First-principles data

Ac1 Cs1 O2 (P6_3/mmc) | PBEsol | shear modulus (Hill average) 25.95 GPa | Young's modulus (Hill average) 68.51 GPa | elastic constant C11 136.5 GPa | elastic constant C12 54.69 GPa | elastic constant C13 30.21 GPa
Ag1 In2 Sb1 Te2 (I-4m2) | PBEsol | shear modulus (Hill average) 15.97 GPa | Young's modulus (Hill average) 42.70 GPa | elastic constant C11 69.43 GPa | elastic constant C12 25.07 GPa | elastic constant C13 36.94 GPa | elastic constant C33 55.79 GPa
Ga1 Te1 Y2 (R-3m) | PET-MAD-S 1.6 (machine-learned potential) | shear modulus (Hill average) 22.22 GPa | Young's modulus (Hill average) 59.11 GPa | elastic constant C11 81.22 GPa | elastic constant C12 42.29 GPa | elastic constant C13 45.08 GPa | elastic constant C33 97.51 GPa
Hf2 N2 Te1 (Immm) | PBEsol | shear modulus (Hill average) 55.92 GPa | Young's modulus (Hill average) 146.1 GPa | Poisson's ratio (Hill average) 0.306 | longitudinal speed of sound in a polycrystal 4.685 km/s | transverse speed of sound in a polycrystal 2.477 km/s | elastic Debye temperature 310.7 K
S1 Se2 Sn5 Te2 (R-3m) | PET-OMat-S (machine-learned potential) | shear modulus (Hill average) 19.40 GPa | Young's modulus (Hill average) 50.88 GPa | elastic constant C11 70.94 GPa | elastic constant C12 26.31 GPa | elastic constant C13 38.41 GPa | elastic constant C33 56.74 GPa
KTlAgTaSe4 (I222) | PET-OMAD-S+D3(BJ) (machine-learned potential) | shear modulus (Hill average) 15.63 GPa | Young's modulus (Hill average) 40.58 GPa | Poisson's ratio (Hill average) 0.298 | longitudinal speed of sound in a polycrystal 2.741 km/s | transverse speed of sound in a polycrystal 1.469 km/s | elastic Debye temperature 168.6 K
Hg4 S4 Te1 Zn1 (I-4) | PBEsol | shear modulus (Hill average) 17.31 GPa | Young's modulus (Hill average) 47.23 GPa | elastic constant C11 76.91 GPa | elastic constant C12 45.04 GPa | elastic constant C13 51.06 GPa | elastic constant C33 71.99 GPa
MgLuPt2Al2 (P-3m1) | MACE-MPA-0 (machine-learned potential) | shear modulus (Hill average) 40.47 GPa | Young's modulus (Hill average) 107.1 GPa | elastic constant C11 199.6 GPa | elastic constant C12 102.3 GPa | elastic constant C13 57.53 GPa | elastic constant C33 120.9 GPa
F6 Ge1 H1 Tl1 (P1) | SevenNet-0 (machine-learned potential) | shear modulus (Hill average) 3.73 GPa | Young's modulus (Hill average) 10.03 GPa | Poisson's ratio (Hill average) 0.345 | longitudinal speed of sound in a polycrystal 1.912 km/s | transverse speed of sound in a polycrystal 0.931 km/s | elastic Debye temperature 121.5 K
Na6 S2 Se1 (I4/mmm) | PET-OMat-S (machine-learned potential) | shear modulus (Hill average) 14.57 GPa | Young's modulus (Hill average) 36.35 GPa | elastic constant C11 43.03 GPa | elastic constant C12 14.43 GPa | elastic constant C13 13.83 GPa | elastic constant C33 46.16 GPa
Ag1 O2 Sr1 (P4/mmm) | MACE-MPA-0 (machine-learned potential) | shear modulus (Hill average) 40.77 GPa | Young's modulus (Hill average) 104.9 GPa | elastic constant C11 214.2 GPa | elastic constant C12 78.99 GPa | elastic constant C13 20.58 GPa | elastic constant C33 120.7 GPa
Mg1 S1 Se2 Zn2 (I-4m2) | PET-OMAD-S (machine-learned potential) | shear modulus (Hill average) 22.38 GPa | Young's modulus (Hill average) 59.69 GPa | elastic constant C11 99.51 GPa | elastic constant C12 28.83 GPa | elastic constant C13 49.86 GPa | elastic constant C33 82.38 GPa